DFT results

r2SCAN meta-GGA run on O segregated at the Σ3 (111)[1-10] symmetric tilt grain boundary in fcc Cu, one solute per 0.66 nm² of boundary area (remark: this method missed its lab check) finished: segregation energy at the most stable site, relative to an interstitial site in bulk Cu (negative = favorable segregation) = -0.09 eV